Computed values

ZnSc8Hf6N15 (R3m) by r²SCAN → solar absorptance of a flat surface 41 %, color coordinate difference a* − b* 64
La<sub>2</sub>Ag<sub>2</sub>NiO<sub>4</sub> (P4/mmm) by r²SCAN → solar absorptance of a flat surface 59 %, visible light transmittance of a film 10 nm thick 66 %, plasmonic FOM (−Re ε/Im ε) at 633 nm 0.00, reflectivity at 633 nm 35 %, color coordinate difference a* − b* -6.0